[Hg(C3H4N2)(OH)(H2O)2]⁺ in aqueous solution, seesaw, singlet, ligand bound by 1 ring N, protonated at ring N; ligand, in any protonation state: imidazole
functional: B3LYP-D4/C-PCM with 12 explicit outer waters
⟨r(Hg–N_ring)⟩: 2.064 Å
mean Hg–OH bond distance: 2.024 Å
average Hg–O distance to the coordinated water molecules: 2.752 Å
H-bond count with outer waters (solute as donor): 6
hydrogen-bond number N_HB (donor: outer waters, acceptor: solute): 4